Simulation summary

B1 YN, (100) surface plane; r2SCAN meta-GGA; adsorption energy of whole H2 in r2SCAN -0.08 eV